Calculated properties

Crystal  Symmetry  System  Theory  εzz (z normal to the (0001) plane) [%]
Ga2B4As3Sb3  P3m1, no. 156  +2% biaxial strain in the (0001) plane  r2SCAN  -0.604
NaScBi2O6  R3, no. 146  +3% biaxial strain in the (0001) plane  r2SCAN  -3.019
HgGeS  P3m1  -2.4% biaxial strain in the (0001) plane  r²SCAN+rVV10  2.053
GaAl2P2As  P3m1  +2.25% biaxial strain in the (0001) plane  r2SCAN  -1.023
In2AlAsSb2  P3m1, no. 156  -1% biaxial strain in the (0001) plane  r2SCAN  0.565
Ca3Sb2S4Te2  R-3m, no. 166  +0.75% biaxial strain in the (0001) plane  r²SCAN+D3(BJ)  -0.672
Mg2Ga3AlO8  R3m, no. 160  -0.75% biaxial strain in the (0001) plane  r2SCAN  0.465
Ca3SeC3  P-6m2, no. 187  -1% biaxial strain in the (0001) plane  HSE06  0.285